First-principles data

hexagonal NbMo3Se8 (P-6m2, #187) | rev-vdW-DF2 (remark: doubtful: it includes the strain energy of another functional's geometry) | E_form: -0.67 eV atom⁻¹
monoclinic SnSi3C2Ge2 (Pm, #6) | GGA-PBE (remark: doubtful: it includes the strain energy of another functional's geometry) | E_form: 0.30 eV atom⁻¹
GeSc2Te4, sheet | optB88-vdW | E_form: -0.90 eV atom⁻¹
DyNi9P2 (I41/amd) | GGA-PBE | E_form: -0.46 eV atom⁻¹
hexagonal Ge3P4 (P6_3/m, #176) | GGA-PBE (remark: doubtful: it includes the strain energy of another functional's geometry) | E_form: 0.24 eV atom⁻¹
trigonal LiCaGaAs2 (P3m1, #156) | PBE+D3 | E_form: -0.84 eV atom⁻¹
H2HgSiO4 (Pmc21) | r2SCAN meta-GGA | E_form: -1.42 eV atom⁻¹
orthorhombic Fe2CoPd (Pmmm, #47) | MACE-MPA-0 (machine-learned potential) | E_form: 0.02 eV atom⁻¹